Computed values

crystal  space group  system  method  remark  net spin moment of the cell [μB]  largest spin moment on one atom [μB]
MnZnSiO5  P-1  Re-for-Mn substitution (site 1 of 2), 1 out of 4  PBEsol  not the ground state  12  3.102